At the HSE06+D3 level, Rb2Se2O5 (space group #1) shows a net magnetization of 0.00 μ_B/atom.

At the DFT-r2SCAN level, PtAs (space group #194) shows a net magnetization of 0.00 μ_B/atom.

At the DFT-r2SCAN level, LiSc4O5 (space group I4/m) shows a net magnetization of 0.00 μ_B/atom.

At the DFT-r2SCAN level, Sc6Ga2N (space group Fm-3m) (remark: the magnetic order is undecided) shows a net magnetization of 0.12 μ_B/atom.

According to DFT-r2SCAN, Pr2C2H (space group #15) (remark: 4f moments left out) has a net magnetization of 0.00 μ_B/atom.

At the r2SCAN+rVV10 level, Na2Ba3(CN2)4 (space group #14) shows a net magnetization of 0.00 μ_B/atom.

At the DFT-r2SCAN level, MnPd2Cu5 (space group #55) shows a net magnetization of 0.00 μ_B/atom.

At the DFT-r2SCAN level, ScNb2B6 (space group #191) shows a net magnetization of 0.00 μ_B/atom.

According to DFT-r2SCAN, Ce6HoO12 (space group #148) (remark: 4f moments left out; the magnetic order is undecided) has a net magnetization of 0.16 μ_B/atom.

According to r2SCAN+rVV10, CuAlSnS4 (space group P4122) has a net magnetization of 0.00 μ_B/atom.

At the r2SCAN+U level, Sr2Cu(PO4)2 (space group #12) shows a net magnetization of 0.00 μ_B/atom.

At the r2SCAN+rVV10 level, MgZnSn2Sb4 (space group I-4) shows a net magnetization of 0.00 μ_B/atom.

At the DFT-r2SCAN level, ordered Sn0.25Ge0.5Si0.25 (space group #122) shows a net magnetization of 0.00 μ_B/atom.

According to DFT-r2SCAN, K6PbSe4 (space group #186) has a net magnetization of 0.00 μ_B/atom.

According to DFT-r2SCAN, ScPd2 (space group #70) has a net magnetization of 0.00 μ_B/atom.

At the DFT-HSE06 level, CuCdAlTe3 (space group #8) shows a net magnetization of 0.00 μ_B/atom.

At the DFT-r2SCAN level, Ag3SbO4 (space group #76) shows a net magnetization of 0.00 μ_B/atom.

At the r2SCAN+rVV10 level, MnFeAl (space group P63/mmc) shows a net magnetization of 1.98 μ_B/atom.

At the r2SCAN+rVV10 level, ordered Mg0.4Hg0.2Zn0.4Se (space group #119) shows a net magnetization of 0.00 μ_B/atom.

At the DFT-r2SCAN level, Th2Tl (space group #140) shows a net magnetization of 0.00 μ_B/atom.

According to DFT-r2SCAN, chalcopyrite CdSnSb2 has a net magnetization of 0.00 μ_B/atom.

At the DFT-r2SCAN level, CuGaSeS (space group #25) shows a net magnetization of 0.00 μ_B/atom.

According to DFT-r2SCAN, AlTi2O5 (space group Cmcm) has a net magnetization of 0.12 μ_B/atom.

According to r2SCAN+rVV10, Co3(C2O4)(SeO3)2 (space group #12) has a net magnetization of 0.00 μ_B/atom.